Crystal  System  Method  Remark  ⁶¹Ni anisotropic hyperfine interaction constant b (A$_∥$ = a + 2b) [MHz]
monoclinic HfO$_2$  Ni on the Hf site (NiHf), charge -2, spin 1, about C1 symmetry, nucleus: Ni with 4 O at 1.97 to 2.20 Å, part of the defect and with the most spin  DD-PBE0 on HSE06 geometries  transition-metal guests' couplings missed their lab check; the orbital term is left out, and may be large  4.09